Simulation summary

Compound	Space group	Case	Method	Remark	Result
N on O's site in amorphous In-Ga-Zn oxide (In:Ga:Zn = 1:4:1)	-	at an O site originally bonded to Zn at 1.96 Å, Zn at 1.98 Å, Ga at 2.02 Å, In at 2.17 Å	HSE06 (relaxed in HSE06)	a learned potential made the glass; not checked against measurements, and a related check on crystals missed; the RPA puts such levels lower in energy; one site in one model; includes a lasting rearrangement of the glass	(+1/−1) thermodynamic transition level below the conduction band edge 1.00 eV
a-SiO2 (4.1 OH/nm²)	-	reaction O-H* + SiMe3(NEt2) → O-SiMe3* + HNEt2 (SiMe3(NEt2) = (diethylamino)trimethylsilane), supercell area 1.45 nm², p_gas = 10 Pa	transition-state theory on HSE06-D3(BJ)//r2SCAN+rVV10	r2SCAN+rVV10 missed its lab check on sticking probabilities; one patch of a glass that a learned potential made; the adsorbed and transition states count from slightly different forms of the surface; the reference surface relaxed to a lower form; the slab has a lower form	Arrhenius activation energy of the surface reaction starting from the adsorbed state at 250 °C 0.52 eV; lg(k/s⁻¹) for the reaction starting from the adsorbed state, 250 °C 6.6
reaction MoCp(CO)2(NO)* + H* → Mo(CO)2(NO)* + CpH* on Mo(110)	-	-	RPBE//rev-vdW-DF2	this method puts whole depositions too far uphill	energy of reaction with all species adsorbed separately 1.12 eV
amorphous indium gallium zinc oxide with an atomic ratio of In:Ga:Zn = 2:1:2	-	O vacancy (charge +1; the missing O was bonded to 2 Ga and 1 Zn; nearest metals Ga at 1.7 Å, Zn at 2.0 Å, Ga at 2.3 Å, Zn at 3.0 Å and In at 3.1 Å)	r2SCAN	not checked against measurements; a learned potential made the glass; it may ionize in a larger cell; this form is never the stable one in HSE06	In, Ga and H hyperfine-induced ESR width (SD of the full spectrum about its centre) 88.0 mT; second-moment width √M_2 of the full In, Ga and H ESR hyperfine envelope omitting the nucleus with the largest share of M_2 32.3 mT; spin participation ratio (as a fraction of a cell of about 160 atoms) 0.047
gaseous Hf(CH2Ph)Cl3	-	name: (benzyl)trichlorohafnium	binary-encounter-Bethe (BEB) theory on Hartree-Fock orbitals with an ωB97M-V threshold	not checked against measurements; Hartree-Fock's electronic state may differ from DFT's	total cross section for ionization by electron impact at 10 eV 0.281 Å²; total cross section for ionization by electron impact at 12 eV 0.983 Å²; total cross section for ionization by electron impact at 15 eV 3.65 Å²; total cross section for ionization by electron impact at 20 eV 9.77 Å²; total cross section for ionization by electron impact at 30 eV 18.3 Å²; total cross section for ionization by electron impact at 50 eV 25.5 Å²
reaction CN* → C* + N* on Ru/Si-terminated CsCl-type RuSi(110)	-	-	r2SCAN+rVV10//rev-vdW-DF2	not checked against measurements	energy of reaction with all species adsorbed separately 0.19 eV
hydroxylated monoclinic ZrO2(-111), with 2.3 terminal OH, 2.3 bridging OH and 2.3 H2O per nm²	-	band of the O-H stretch of OH bonded to Zr (3 modes per cell), 1.3 nm² cell	PBEsol	such values missed their lab check in r2SCAN+rVV10	intensity-weighted band centre (harmonic) 3687 cm⁻¹
gaseous SO	-	name: sulfur monoxide	r2SCAN-D4//ωB97X-D3(BJ)	not checked against measurements	vertical ionization energy 10.65 eV; adiabatic ionisation energy 10.58 eV; EA_vert 0.79 eV; E(neutral) − E(anion) at the anion's equilibrium geometry 1.10 eV
the reaction 1/2 [RuCl2(CO)3]2(g) + HCOOH(g) → Ru(s) + CO2(g) + 3 CO(g) + 2 HCl(g)	-	-	optB88-vdW//rev-vdW-DF2	this method missed its lab check, putting depositions too far uphill	ΔE_rxn (electronic) 3.23 eV; free energy change of the reaction at 200 °C, 1 bar of each gas -0.17 eV; free energy change of the reaction at 300 °C, 1 bar of each gas -0.79 eV; free energy change of the reaction at 400 °C, 1 bar of each gas -1.41 eV
TiAl3	I4/mmm	B trapped at a vacancy of Al, minimum-energy site among the crystallographically distinct Al positions	r2SCAN	not checked against measurements	common logarithm of the vacancy content per matrix atom that puts half of the B in B–vacancy complexes at 100 °C -25.2; common logarithm of the vacancy content per matrix atom that puts half of the B in B–vacancy complexes at 400 °C -14.5; common logarithm of the vacancy content per matrix atom that puts half of the B in B–vacancy complexes at 800 °C -9.5
gas-phase reaction ScCl3(NH3) → ScCl3 + NH3	-	-	a collision-limit estimate on CCSD(T)//PBE0-D3(BJ)	not checked against measurements	upper limit of log10 k∞ (k∞ in s⁻¹) at 200 °C -0.8; upper limit of log10 k∞ (k∞ in s⁻¹) at 300 °C 2.3; upper limit of log10 k∞ (k∞ in s⁻¹) at 400 °C 4.5
amorphous InGaZnO4 (quenching rate = 3 K/ps) with one O atom replaced by N	-	at an O site with original bond lengths of 1.84 and 1.86 Å (Ga–O) and 2.20 Å (In–O), E_F at the CBM, relative to ½N2 and ½O2	HSE06 (relaxed in HSE06)	a learned potential made the glass; not checked against measurements, and a related check on crystals missed; one site in one model	defect formation energy E^f[X^q] for q = 0 4.66 eV; defect formation energy E^f[X^q] for q = -1 3.38 eV
amorphous indium gallium zinc oxide with an atomic ratio of In:Ga:Zn = 1:3:2	-	Zn atom (bonded to 4 O; 3.43 Å from the defect) at an O vacancy holding two H (charge +2; as one H on metal and a hydroxyl; the missing O was bonded to 2 In, 1 Ga and 1 Zn; nearest metals Ga at 1.7 Å, In at 2.2 Å, Zn at 2.6 Å, In at 2.7 Å and Ga at 3.7 Å)	LAK on r2SCAN geometries	such values missed their lab check; a learned potential made the glass	⁶⁷Zn quadrupole coupling C_Q (eQV_zz/h) 33.3 MHz
gas-phase reaction CH3CH2OH + SiH(NH2)3 → H2 + Si(NH2)3(OCH2CH3)	-	second reactant: a molecular model of a hydride on nitride; surface modeled: silicon nitride	ωB97X-D3(BJ)	-	H-H distance (new bond in the first product) 0.76 Å; H-H Mayer bond order (new bond in the first product) 1.00; d(Si–O) of the new bond in the second product 1.65 Å; Si–O Mayer bond order in the second product (new bond) 1.14; Hirshfeld charge on Si in the second product 0.48 e
amorphous indium gallium zinc oxide with an atomic ratio of In:Ga:Zn = 1:3:6	-	O atom (neighbours Ga at 1.78 Å (which has 4 O), Ga at 1.80 Å (4 O), Zn at 2.16 Å (5 O)), melt-quench model no. 2, without defects, 1 eV smearing, energy calibration from the experimental ZnO peak position	LAK with a full core hole on r2SCAN geometries	not checked against measurements; a learned potential made the glass	O K-edge XAS peak cross-section (1st of 4 peaks) 0.81 Mb; peak absorption cross section at the oxygen K edge (2nd peak out of 4) 0.95 Mb; oxygen K-edge X-ray absorption cross section at peak 3 of 4 0.80 Mb; σ_peak (O K-edge, peak 4 of 4) 0.49 Mb
bare NiSi(010), in the setting Pnma, whose b is the shortest axis	-	HfCl4 adsorbed on a full inhibitor layer of (dimethylamino)trimethylsilane (bound by SiMe3(NMe2) → SiC5H14N* + ½ H2; 0.9 per nm²), 1.13 nm² cell	r2SCAN+rVV10	the slab has a lower form	shortest Cl–Ni distance between the molecule and the surface (Cl in the molecule, Ni in the surface) 2.33 Å; shortest Hf–Si distance between the molecule and the surface (Hf in the molecule, Si in the surface) 2.84 Å; precursor Hf height above the top non-hydrogen atom of the undisturbed layer -2.1 Å; sum of the Bader net atomic charges over the adsorbed molecule -0.33 e
interstitially incorporated Rh in amorphous Si3N4	-	ensemble mean over amorphous models, lowest-energy site in each	HSE06 on r2SCAN geometries	not checked against measurements; a learned potential made the glass; the guest binds to a flaw of the glass in some cells	(+2/+1) thermodynamic transition level above the valence band edge 0.66 eV; (+1/0) thermodynamic transition level above the valence band edge 1.94 eV; (0/−1) thermodynamic transition level above the valence band edge 2.13 eV
N-Si2 dangling bond near the polar GaN/Si3N4 interfaces	-	2.7 Å into the amorphous Si3N4 from interface 1, the Ga face, (0001), of GaN against Si3N4, total charge 0, reaction: N-H + H′2 → N-H′ + HH′	HSE06	one path at one site in one model; the bonds that change differ from those named; an end point may not be fully relaxed; more than one step, with one saddle converged; the path dips below its start; not checked against measurements	ΔE‡ (forward) 0.26 eV
Al2O3(0001) (α phase, clean surface)	-	C atom (bonded to 3 H and C; C-C 1.47 Å) of intact adsorbed acetylacetone (enol), areal coverage of 0.73 per square nanometer	r2SCAN on r2SCAN+rVV10 geometries	at best metastable, as a reacted form is lower	Bader effective charge of carbon in the ground state 0.03 e; Bader charge of C with the core hole (hole charge included) -1.14 e; ΔN_Bader of the adsorbate (core-hole state minus ground state, overestimates charge transfer) 0.12
gaseous Si(NMe2)2(OH)2	-	-	PBE0-D3(BJ)	-	permanent dipole moment 0.34 D; HOMO level -6.15 eV; computed frontier orbital energy gap 5.83 eV; ZPE 512.3 kJ mol⁻¹; standard molar entropy at 298 K 466 J/(mol K); calculated harmonic wavenumber of the strongest IR absorption band 2986 cm⁻¹
gaseous RuF(NH2)	-	name: amidofluororuthenium	ωB97M-V//ωB97X-D3(BJ)	-	E_el(S = 1) − E_el(S = 2) 0.33 eV
P21/m AuAl(010) with one adsorbed N atom per cell	-	160 Å² surface cell, cell with β = 92°	PBEsol + Boltzmann transport	the same calculation in r2SCAN missed its lab check on pure metals; includes a change of the whole surface's reconstruction; a wider cell would probably scatter more	1 − p, with p the Fuchs specularity parameter (0 for specular reflection) 0.488; surface-scattering contribution to the resistivity–thickness product per surface, thick-film limit, averaged over current directions 9.80 μΩ cm nm; dρ/d(1/t) per surface in the thick-film limit, J ∥ [100] 11.06 μΩ cm nm; added resistivity times thickness per surface of a thick film (current perpendicular to [100]) 8.49 μΩ cm nm; σ_diff per defect 42.6 Å²; excess ρ·t over the clean surface for a normalized defect density of 1 nm⁻² 8.54 μΩ cm nm
Si(100)-(2×1), with one Br on each dimer atom	-	one impact of a neutral 50 eV Ar atom, incident along the normal, aimed at a point 0.1 Å from the highest atom, which is Br, on a line that passes 0.10 Å from Br 2.1 Å above the top and 0.70 Å from Si at the top, slab at 0 K	RPBE on r2SCAN geometries	not checked against measurements; one trajectory, not a mean	net energy change of the relaxed slab plus any departed species at rest, relative to the pristine slab and the free projectile 6.33 eV
appearance of O⁺ from gaseous AlO(OH) under electron impact (co-products: Al(OH) + 2 e⁻)	-	-	PBE0-D3(BJ)//ωB97X-D3(BJ)	not checked against measurements	thermochemical threshold E_th(0 K) 17.99 eV